First-principles data

When the initial uptake of tetrakis(dimethylamido)hafnium after the inhibitor bis(dimethylamino)dimethylsilane (100 Pa; a full layer wherever it stays) on bare C54-TiSi2(001) versus amorphous HfO2 with 6.7 OH per nm² (precursor at 10 Pa) is calculated with transition-state theory on r2SCAN+rVV10 (no better than guessing on published processes) (remark: this method missed its lab check on sticking probabilities; first steps on ideal surfaces, not a film's selectivity; one patch of a glass that a learned potential made; the limits are for a further step that takes 1 s or no time; the slab has a lower form; this approach missed its lab check on selectivity; uptake on HfO2 is rough; uptake on TiSi2(001) may be too high), the lower limit of log10 of the uptake rate on TiSi2(001) over that on HfO2 (150 °C) is -12.6, the lower limit of log10 of the uptake rate on TiSi2(001) over that on HfO2 (250 °C) is 10.3, the lower limit of log10 of the uptake rate on TiSi2(001) over that on HfO2 (350 °C) is 10.5, the upper limit of log10 of the uptake rate on TiSi2(001) over that on HfO2 (150 °C) is -7.5, the upper limit of log10 of the uptake rate on TiSi2(001) over that on HfO2 (250 °C) is 14.6 and the upper limit of log10 of the uptake rate on TiSi2(001) over that on HfO2 (350 °C) is 14.1.